Simulation summary

We ran r2SCAN on CoBiBa2O6 [I4/mmm] and found that its Co-site μ_spin magnitude (incl. SOC) is 2.70 μ_B. When a random alloy of MnCo0.75Ni0.25Si [Pnma] is calculated with r2SCAN, the mean magnitude of m_s(Mn) inside atomic spheres is 3.30 μ_B, the mean magnitude of m_s(Co) inside atomic spheres is 0.80 μ_B, the mean magnitude of m_s(Ni) inside atomic spheres is 0.20 μ_B and the mean magnitude of m_s(Si) inside atomic spheres is 0.11 μ_B. When phosphorus substituting for arsenic (P_As) in Ca4As3 [Pbam] (Wyckoff position 8i (0.16, 0.18, 0.23), at the chemical potential limit that most favours the defect) is calculated with r2SCAN+rVV10 with HSE06 band edges (remark: further charges may be stable), the formation energy at the VBM for charge state +2 is -0.32 eV and the formation energy at the VBM for charge state 0 is -0.02 eV. When a (001)-oriented surface of CuY4Te2Se [P2/m] (terminated by a half-occupied layer of Te, with 2 Y beneath) is calculated with r2SCAN+rVV10, the surface energy γ is 1.08 J/m2. We ran HSE06 on a nitrogen monovacancy next to a silicon monovacancy (V_N–V_Si) in beta-Si3N4 [P6_3/m] and found that its net spin magnetic moment m_s at defect charge +1 is 2 μ_B, its net spin magnetic moment m_s at defect charge 0 is 1 μ_B, its net spin magnetic moment m_s at defect charge -1 is 0 μ_B and its net spin magnetic moment m_s at defect charge -3 is 0 μ_B. When the (11-20) surface of CsNO3 [P31] (ending in O over half a plane of O, Cs2N2O2 (out of Cs3N3O2), 2 O (out of 3 O) and O, from the bulk band edges) is calculated with HSE06, the E_vac − E_VBM is 7.17 eV. We ran HSE06 on magnesium substituting for thulium (Mg_Tm) in TmRbO2 [R-3m] (remark: further charges may be stable; 4f levels left out) and found that its (+/−) thermodynamic transition level above the valence band edge is 0.81 eV and its (+/−) thermodynamic transition level below the conduction band edge is 4.35 eV. We ran r2SCAN with HSE06 band edges on nitrogen substituting for oxygen (N_O) in MoSrO4 [P2_1/c] (at (0.34, 0.6, 0.01) on a 4e lattice site) (remark: further charges may be stable) and found that its no. of unpaired electrons for defect charge +3 is 0.00, its no. of unpaired electrons for defect charge +2 is 1, its no. of unpaired electrons for defect charge +1 is 0.00, its no. of unpaired electrons for defect charge 0 is 1 and its no. of unpaired electrons for defect charge -1 is 0.00.